Simulation summary

formula  space group  case  method  remark  result
Ag4Au4Pt  I4/mmm, No. 139  -  PET-OMAD-S (machine-learned potential)  -  formation energy -0.03 eV/atom
HCuTlSO5  P21/m  neutral O vacancy (site 1 of 4), 36-atom cell  r2SCAN0  doubtful: the run may have ended in a false, metastable or unconverged electronic or spin state  calculated max. energy gap near E_F 2.733 eV; calculated energy gap between occupied and unoccupied states 2.733 eV
Cu5Pd6Ta  -  film with its surfaces parallel to the (010) planes, t_film ≈ 12 Å, surface ∥ parent {110}_tet  PBEsol  -  unit-cell edge length a 3.938 angstrom; b-axis lattice constant 6.984 angstrom; mean nearest-neighbour (NN) spacing 2.586 angstrom; geometric thickness (center to center of the outermost atoms) 9.767 angstrom
AgPd2Zr  P4/mmm, No. 123  -  OFR2  -  electronic density of states near the Fermi level (within about 0.4 eV) 0.423 states/eV per atom
Cu3YP2  P-1, No. 2  -  HSE06  -  electronic density of states near the Fermi level (within about 0.4 eV) 0.180 states/eV per atom
L10 FeNi  -  Sn_Ni center, dopant: Sn, 12.5%  PBEsol+DMFT  -  largest long-lived d-shell local moment in the paramagnetic state 1.994 Bohr magnetons; maximum short-time (τ = 0) d-shell moment 2.443 Bohr magnetons
AgPt2Mg6  P-3m1, No. 164  -  r²SCAN  -  formation energy -0.50 eV/atom
SnIrHf  -  film with its surfaces parallel to the (110) planes, ~9 Å thick, outermost Ir replaced by Co  PBEsol  -  electron work function 3.91 eV